Simulation summary

In2Ti2O7 (C2/m) by DFT-HSE06 -> atomic volume 14 Å3/atom
Ti4WC5 (C2/m) by DFT-r2SCAN -> weighted surface energy of the Wulff shape 1.606 J m-2, flatness of the Wulff polyhedron 1, equilibrium crystal shape (ECS) elongation 1.02, sphericity of the Wulff shape 0.81, formation energy ΔE_f for a 5 nm crystallite -0.678 eV per atom